First-principles data

GGA-PBEsol gives ordered Hf<sub>0.4</sub>Zr<sub>0.2</sub>Ti<sub>0.4</sub>N (space group I4/mmm) ((001) plane strained biaxially by -1.5%) a volume of 10.5 Å³ per atom.